* nitrogen on the oxygen site near the interface of a-HfO2 on a-In3GaZn2O8, 0.5 Å into the amorphous In3GaZn2O8 from interface 1: DFT-HSE06 (remark: one site in one model; shallow levels aren't counted; includes a wider rearrangement of the stack; a more oxidized form may be more stable) stable charge with the Fermi level at the VBM of amorphous In3GaZn2O8 5 e, stable charge with the Fermi level at the CBM of amorphous In3GaZn2O8 -1 e